Compound, Symmetry, Functional, Average AM spin splitting [eV], Energy by which the lowest altermagnetic ordering is favored over its best non-AM competitor [meV per magnetic atom]
Fe2O5P, "C2/c, No. 15", r2SCAN+U, 0.195, 18.4